First-principles data

crystal	symmetry	functional	average LO phonon energy [meV]
Mg2Pt3O8	#166	r2SCAN	63
Ag5MgSbO6	#163	r2SCAN	41
Sr2Ca2P2O	#139	r2SCAN	38
Lu2ZrO5	#63	r2SCAN	76
SrLaCuSe2S	Cmcm	r2SCAN+rVV10 and r2SCAN	26
Nb3Sb2Te5	#217	r2SCAN	22
beta-strontium imide	-	r2SCAN	51
HfNiGe	#216	r2SCAN	34